Simulation summary

| Formula | Space group | System | Theory | Remark | Result |
|---|---|---|---|---|---|
| TaNb2Au6 | R-3m | - | r2SCAN meta-GGA | - | V/N 17.2 Å³ per atom |
| CsKAuP | P21/m | - | HSE06 hybrid DFT | - | theoretical density 5.147 g cm⁻³; nearest-neighbor distance averaged over all atoms 2.942 angstrom; a-axis length 6.313 angstrom; unit cell dimension b 6.471 angstrom; length of lattice vector c 6.665 angstrom; interaxial angle β in the conventional cell 108.6 ° |
| hcp cadmium metal | P63/mmc | - | HSE12s | doubtful: the k-mesh, or the interpolation on it, may be too coarse | electronic DOS in a window of about ±0.4 eV centered on the Fermi energy 0.261 states/eV per atom |
| MgIr2Ga | Fm-3m | - | DFT (PBEsol) | - | E_form -0.42 eV/atom |
| BaCuZn2Ga | Imm2 | - | r2SCAN meta-GGA | - | computed VBM–CBM gap 0.00 eV |
| TiAgGa | P4/nmm | - | HSE06 hybrid DFT | - | electronic DOS in a window of about ±0.2 eV centered on the Fermi energy 0.507 states/eV per atom |
| MgTiZn | P4/nmm | cell parameters taken from MgHfZn | r2SCAN meta-GGA | - | nearest-neighbor distance averaged over all atoms 2.811 angstrom; ⟨d_NN⟩ (Ti site, 13-fold coordination) 2.972 angstrom |
| Pt2CuAl2 | P3m1 | - | HSE06 hybrid DFT | without LO-TO splitting | highest phonon wavenumber at q = 0 (without LO–TO splitting) 351 cm⁻¹ |
| Na2GeBr2Cl2 | Cmmm | uniaxial ε_[010] = +3%, ε_⊥ = 0 | HSE06 hybrid DFT | - | computed minimum vertical band gap 3.888 eV |
| Mg4Si3GeN8 | P1 | uniaxial ε_[010] = +2.4%, ε_⊥ = 0 | HSE06 hybrid DFT | - | computed minimum vertical band gap 5.250 eV |
| NaGaPH | P3m1 | - | PBEsol+D3(BJ)+SOC | - | effective mass of electrons 0.30 m0 |
| Sc3TiRh2 | P4mm | - | r2SCAN+SOC | - | E_form -0.60 eV/atom |
| La3P2Te | Immm | - | r2SCAN meta-GGA | - | a-axis length 4.342 angstrom; unit cell dimension b 6.244 angstrom; length of lattice vector c 13.24 angstrom; theoretical density 5.608 g cm⁻³; nearest-neighbor distance averaged over all atoms 3.008 angstrom; average distance from Te to its 6 nearest neighbors 3.216 angstrom |
| MgIrZn | Amm2 | - | HSE06 hybrid DFT | - | computed VBM–CBM gap 0.00 eV |
| Ti3AuN | Pm-3m | (001) biaxial strain, ε_∥ = +3%, ε_⊥ = 0 | MS1 | - | net spin moment 0.22 μB per atom |
| NaMgP | P-6m2 | - | TPSSh | - | computed minimum vertical band gap 1.520 eV |